When the H$_\text{i}$-O$_\text{i}$ associate in bixbyite diindium trioxide in No. 206 (spin-polarized, total moment 1 μB at charge state +2 and 0 μB at charge state +1, not the lowest-energy structure but a metastable one at charge state +1) is calculated with DD-r2SCAN (remark: the pair isn't bound at some charges; such values missed their lab check), the photon energy of vertical emission on electron capture at charge +2, if radiative is 0.82 eV. When an O atom (bonded to 2 In and 2 Zn at 1.93 to 2.29 Å) (the higher in coupling of 2 such) in amorphous oxide with a metal composition of In:Ga:Zn = 3:2:1 (sample 7, generated by quenching, no defect introduced) is calculated with r2SCAN with semicore states (remark: such values missed their lab check; a learned potential made the glass), the C_Q (e²qQ/h) of ¹⁷O is 2.34 MHz. When the Ti$_\text{Si}$-V$_\text{C}$ associate in 4H-carborundum (lowest-energy configuration for each charge state) is calculated with r²SCAN (remark: not checked against measurements), the charge-state transition level (+1/+2) referenced to the VBM is 0.48 eV, the pressure dependence of the (+2/+1) level above E$_{V}$, d(E$_{T}$ − E$_{V}$)/dP is -4 meV/GPa and the pressure derivative of the (+2/+1) level depth below the conduction-band minimum is 6 meV/GPa. We ran harmonic transition-state theory on r2SCAN+rVV10//rev-vdW-DF2 on the reaction Si3H8* + F* → SiH3SiH2SiH2* + HF* on Si-terminated ZrSi2(021) (axes c < a < b) (remark: the same calculation in rev-vdW-DF2 missed its lab check on barriers; an adsorbed state has a lower form, perhaps behind a barrier; a pose with a barely broken bond is lower; the path may rise further; a lower path, on which other bonds change too, may exist; only an estimate, as no saddle converged) and found that its base-10 logarithm of the per-site forward rate constant in s⁻¹ at 200 °C and unit coverages is 2.0, its base-10 logarithm of the per-site forward rate constant in s⁻¹ at 300 °C and unit coverages is 3.9 and its base-10 logarithm of the per-site forward rate constant in s⁻¹ at 400 °C and unit coverages is 5.3. We ran r2SCAN with semicore states on an O atom (bonded to 1 In, 2 Ga and 1 Zn at 1.95 to 2.33 Å) in amorphous oxide with a metal composition of In:Ga:Zn = 1:4:1 (sample 7, generated by quenching, no defect introduced) (remark: such values missed their lab check; a learned potential made the glass) and found that its C_Q (e²qQ/h) of ¹⁷O is 1.48 MHz. We ran r2SCAN+rVV10 on a gain peak (mostly the O-H stretch of weakly hydrogen-bonded OH bonded to Si) in the infrared difference spectrum (after less before, reacting groups only, field normal to the surface, 20 cm-1 line width) of the step O-SiMe3* + GaMe3 → O-GaMe2* + SiMe4 (earlier: SiMe3(NMe2) binds at O-H and loses NMe2 as HNMe2) on Q³ α-cristobalite SiO$_{2}$(101) surface (4.9 SiOH nm⁻²) (1.6 nm² surface cell) (remark: such values missed their lab check in r2SCAN+rVV10; the product may have lower forms) and found that its harmonic frequency is 3646 cm^-1. We ran B3LYP-D4/C-PCM on the aqueous oxidation of the Ge-Ge bond of Ge(OGeH3)3-GeH3 (a cluster model of germanium under its native oxide) by HO2⁻ (3 further explicit waters, etchant at 1 mol/L, multistep oxidation) (remark: this method missed its lab check; ωB97M-V's barriers for Ge and SiGe are far above those from measured etch rates) and found that its ΔG at 25 °C from the lower to the upper of the two points defining the ωB97M-V barrier is 60.2 kJ/mol. We ran HSE on Ru on Zn's site in MgZn3Se4 in P-43m (an ordered alloy) and found that its most positive stable charge state is 2 e and its lowest charge state that is stable is -1 e. We ran ωB97X-D3(BJ) on the transition state for gas-phase ligand exchange between In(C$_{2}$H$_{5}$)F$_{2}$ and Zn(C$_{2}$H$_{5}$)$_{2}$ to give In(C$_{2}$H$_{5}$)$_{2}$F and Zn(C$_{2}$H$_{5}$)F (singlet reaction channel) and found that its forming Zn–F bond length is 2.41 Å and its forming-bond Zn-F Mayer BO is 0.12. When a Se atom (in HSe; bonded to H, and to 2 Ta of the surface) of reacted H2Se (split into HSe (on Ta) and H (on N)) on distorted cubic TaN(100) without adsorbates (at a coverage of 0.65/nm²) is calculated with r2SCAN on r2SCAN+rVV10 geometries (remark: the thin slab distorts; the surface is metastable, as it has a lower form; other products may be lower), the Se Bader charge (ground state) is -0.41 e, the Bader charge on core-ionised Se, counting the hole's positive charge is -0.21 e and the number of electrons gained by the adsorbate on core-hole formation from Bader analysis, which overestimates the charge transfer is 0.55. When the aqueous equilibrium [Hf(C6H4O2)2(H2O)3] ⇌ [Hf(C6H4O2)2(OH)(H2O)2]⁻ + H⁺ (ligand, in any protonation state: catecholate) is calculated with r2SCAN-D4/SMD//B3LYP-D4 with 12 explicit outer waters (remark: the same calculation in ωB97M-V/SMD missed its lab check; the method's mean absolute error on like measurements is 2.6 log units), the pKa (25 °C) is 3.9. When the reaction CH3* + H* → CH4(g) (recombinative desorption) at an adatom and the nearest rest atom (N-CH3 and In-H) on otherwise H-covered InN(0001)-2×2 with N adatoms (1.30 nm² cell) is calculated with HSE06-D3(BJ)//r2SCAN+rVV10 (remark: r2SCAN+rVV10 missed its lab check on barriers; a lower path may exist), the energy barrier is 4.28 eV and the barrier for the back reaction of the adsorbed products is 2.83 eV. We ran r²SCAN on Co at the coincidence interface of Mo(110) with TiN(001) (substituting for Mo 1.0 Å from the interface plane, one solute atom per 0.84 nm², matched at 12:10 surface cells, rotated by 26.2°, TiN strained by -1.9% and -4.1%) (remark: not checked against measurements; an idealized interface, with no sites tried inside the TiN) and found that its energy change on moving the solute from a substitutional site in bulk Mo to the segregation site is -0.36 eV. When a La$_\text{Au}$ center in gold dialuminide in No. 225 is calculated with r²SCAN (remark: not checked against measurements), the solution energy of La relative to bulk La and bulk Au is 3.73 eV. When the reaction CCHCHCHCHC* → CCHCHCCHC* + H* on Mo/Si-terminated tetragonal MoSi2(110) is calculated with rev-vdW-DF2 (remark: this method missed its lab check; the barrier may be too low, as DFT didn't follow the whole path), the activation barrier relative to the adsorbed reactant is 0.97 eV. When W-site-doped 2H-WSe$_{2}$ (P63/mmc) with an atomic ratio Ru/(W + Ru) of 4.17% (6.7×10²⁰ cm⁻³) (bulk layered material, dopants in the neutral charge state, periodically repeated, pristine-host r2SCAN+rVV10 cell, C2v (mm2) point symmetry at the dopant site, without SOC) is calculated with r2SCAN on r2SCAN+rVV10 geometries (remark: not checked against measurements), the calculated E$_{g}$ (undoped host) is 1.136 eV. When a K$_\text{Ga}$ center in beta-gallium sesquioxide (octahedrally coordinated Ga site, q = -2, defect density 1e20 cm⁻³, without phonon-carrier scattering) is calculated with r2SCAN + T-matrix and Boltzmann transport (remark: this method missed its lab check on dopants that give free carriers; the defect's scattering is probably a little low), the mean phonon-defect scattering rate τ⁻¹ at a frequency of 1.5 THz is 4.6 ns⁻¹, the mean phonon-defect scattering rate τ⁻¹ at a frequency of 2 THz is 22 ns⁻¹, the mean phonon-defect scattering rate τ⁻¹ at a frequency of 3 THz is 110 ns⁻¹, the mean phonon-defect scattering rate τ⁻¹ at a frequency of 4 THz is 110 ns⁻¹ and the mean phonon-defect scattering rate τ⁻¹ at a frequency of 6 THz is 88 ns⁻¹. When a Fe$_\text{i}$ center in cubic boron nitride (q = -1, S = 1/2, n$_{def}$ = 1 × 10²⁰ cm⁻³, T = 300 K, RTA solution, no scattering by free electrons or holes) is calculated with PBEsol (partly with r2SCAN force constants) + T-matrix and Boltzmann transport (remark: the same calculation in r2SCAN missed its lab check on dopants that give free carriers; the defect's scattering is probably a little low; leaves out scattering by the defect's spin or reorientation; may not be converged in the phonon mesh; from a small supercell, whose images affect the defect strongly; sensitive to a small gap between the defect's levels), the ν at 50% cumulative κ$_{L}$ is 9.5 THz and the phonon mean-free-path threshold below which 50% of heat conduction occurs is 60 nm. When an ordered monolayer of the phosphonic acid C11H23O3P (R-PO(OH)2 → RPO3H* + H*, R = undec-10-enyl, H* on a surface anion) on bare (10-10)-oriented AlN surface (2.59 molecules per square nanometre, with 2 in the computational cell) is calculated with rev-vdW-DF2 (remark: protons moved, so the layer isn't quite the equation's product), the number of tail bonds in the gauche conformation is 0 per cell, the mean number of adsorbate–substrate bonds is 2 per molecule and the mean bonding distance between oxygen in the molecule and aluminum in the surface is 1.76 Å. We ran rev-vdW-DF2 on Ni(acac)2 adsorbed on Al-terminated Ni2Al3(10-11) (acac: acetylacetonate) and found that its nearest-neighbour Ni_ads–Al_surf distance is 2.30 Å, its shortest adsorbate-surface Ni-Ni bond length is 2.59 Å, its nearest-neighbour O_ads–Al_surf distance is 1.81 Å, its nearest-neighbour C_ads–Al_surf distance is 2.07 Å, its longest C–C bond in the adsorbed species is 1.52 Å and its maximum C-O bond length within the adsorbate is 1.48 Å. We ran r2SCAN+rVV10 on r2SCAN geometries on an additional platinum atom in the amorphous Al$_{2}$O$_{3}$ matrix (q = +2, midgap Fermi level, mean over the most stable site in each supercell) (remark: not checked against measurements; a learned potential made the glass) and found that its formation energy in the Pt-rich limit (bulk Pt reference) is 3.81 eV and its E$_{sol}$ (ref. free Pt atom) is -2.30 eV. When the reaction Ti(CH3)2Cp2(g) + 4 SiH3Cl(g) → TiSi2(s) + 2 SiCl2(g) + 5 C2H4(g) + 2 CH4(g) is calculated with optB88-vdW//rev-vdW-DF2 (remark: this method missed its lab check, putting depositions too far uphill), the reaction energy without zero-point or thermal corrections is 1.25 eV, the reaction free energy at 200 °C with each gas at 1 bar is -1.27 eV, the reaction free energy at 300 °C with each gas at 1 bar is -1.89 eV and the reaction free energy at 400 °C with each gas at 1 bar is -2.50 eV. We ran HSE06 on r2SCAN geometries on a Ga atom (bonded to 4 O; to 5 O without the defect; 2.12 Å from the defect) at an O vacancy (charge +2; the missing O was bonded to 1 Ga and 3 Zn; nearest metals Ga at 2.1 Å, Zn at 2.2 Å, Zn at 2.3 Å, Zn at 2.4 Å and Zn at 3.7 Å) in amorphous gallium-zinc oxide (1:1 Ga:Zn) (remark: such values missed their lab check; a learned potential made the glass) and found that its gallium-71 quadrupolar coupling C_Q is 31.6 MHz. We ran ωB97X-D3(BJ) on the transition state of the gas-phase protolysis Ru(CH3)Cp(CO)2 + HCOOH → Ru(HCOO)Cp(CO)2 + CH4 (singlet channel, step 1 out of 2) and found that its r_Ru–C (bond cleaved in the reaction) is 2.34 Å, its Mayer bond order of the Ru–C bond broken in the reaction is 0.55, its r_H–O (bond cleaved in the reaction) is 1.54 Å, its Mayer bond order of the H–O bond broken in the reaction is 0.24, its distance between the Ru and O atoms that become bonded in the reaction is 3.07 Å and its ruthenium-oxygen bond order from Mayer analysis for the bond that the reaction forms is 0.04. When a C atom (in C2H6HfN; bonded to 3 H and N; one of 2 alike) of the adsorbed product of the step O-H* + (O)2Hf(NMe2)2* → (O)3Hf(NMe2)* + HNMe2 (earlier: Hf(NMe2)4 binds at O-H and loses NMe2 as HNMe2, then the grafted group loses NMe2 as HNMe2 to another O-H) on hydroxylated monoclinic HfO$_{2}$ (001) facet with 7.6 μ-OH groups per nm² (at a coverage of 0.95/nm²) is calculated with HSE06 ΔSCF on r2SCAN+rVV10 geometries (remark: not checked against measurements; the product may have lower forms), the C 1s binding-energy shift relative to gas-phase Hf(NMe2)4 (C bonded to 3 H and N), averaged over 8 atoms of this kind is -0.71 eV. When Sr on W's site in WO3 in P21/c is calculated with r²SCAN (remark: the spin is unsure), the unpaired electron count at charge +4 is 2, the unpaired electron count at charge +2 is 0.0, the unpaired electron count at charge 0 is 0.0, the unpaired electron count at charge -2 is 0.0, the unpaired electron count at charge -4 is 0.0 and the on-site magnetic moment of Sr in the +4 charge state, integrated over the PAW sphere is 0.00 Bohr magnetons. We ran LAK on r2SCAN geometries on zirconium-doped Zn$_{2}$SnO$_{4}$ (P$_{4122}$) with Zr substituting on 3.12% of Zn sites (7.7×10²⁰ cm⁻³) (ordered array of neutral impurities, 6 nearest-neighbor O, pure host's r2SCAN lattice, local symmetry 2, spin-orbit coupling neglected) (remark: the same calculation in HSE06 missed its lab check; another form is close in energy, and other methods may prefer it) and found that its E$_{F}$ − E$_{V}$ is 3.584 eV, its absorption-edge blueshift is 1.312 eV, its m*$_{e}$,opt is 0.478 mₑ and its bare plasma frequency ω$_{p}$ is 2.11 eV. We ran r²SCAN on a Ga atom (bonded to 4 O; 3.01 Å from the defect) at interstitial H (charge -1; as H on metal; nearest metals Ga at 1.5 Å, Ga at 2.5 Å, Ga at 3.0 Å, Ga at 3.1 Å and Ga at 3.3 Å) in amorphous indium-gallium oxide (1:2 In:Ga) (remark: not checked against measurements; a learned potential made the glass; usually not the lowest form at this charge; without the cell's charged background, about 0.2 eV higher per unit of positive charge; with the core hole its sign may differ) and found that its initial-state Ga 1s core-level shift (CLS) from the mean Ga binding energy in the defect-free film is 0.05 eV and its initial-state contribution to the Ga 1s binding energy shift, referenced to the same atom with no defect present is -0.04 eV. When a Si atom (in C5H16NSi2; bonded to N and 3 C) of reacted SiMe3(NHSiMe3) (split into C5H16NSi2 (on Co) and CH3 (on Co)) on bare (0001)-oriented cobalt surface (at a coverage of 0.68/nm²) is calculated with r2SCAN ΔSCF on r2SCAN+rVV10 geometries (remark: its lab check passed, but had no case like this; other products may be lower), the Si 2p3/2 BE (vs. E$_{F}$, one-point calibration to experiment) is 100.60 eV. When the SiF-Si bond at a vertex of a ten-atom silicon cage with H caps, as on Si(111), under oxidation by ClO⁻ in water (alternative to the lowest reaction path found, via single-step oxidation, 3 extra explicit waters, c(etchant) = 1 mol/L) is calculated with PBE0-D3(BJ)/SMD//B3LYP-D4 (remark: this method missed its lab check; rough, as a constrained structure stands in for a saddle; only the oxidant's O transfer was searched, and its Cl transfer may be much faster), the maximum Gibbs energy rise from the reactants or any minimum to a later transition state at 25 °C is 49.3 kJ/mol. When the conversion of adsorbed RuF₅ and adsorbed AlCl₃ into adsorbed AlCl₃F and adsorbed RuF₄ on Al/Ru-terminated RuAl(110) is calculated with RPBE//rev-vdW-DF2 (remark: this method puts whole depositions too far uphill), the reaction energy with each species adsorbed separately is -1.30 eV. When a F$_\text{Se}$ center in cubic zinc monoselenide (defect charge +1, F in a relaxed off-site position, scattering by free carriers excluded, 1e20 defects per cm³) is calculated with HSE06 (partly with r2SCAN force constants) + T-matrix and Boltzmann transport (remark: the same calculation in r2SCAN missed its lab check on dopants that give free carriers), the LTC at room temperature with the defect modelled solely by its mass difference ΔM is 16.2 W m-1 K-1.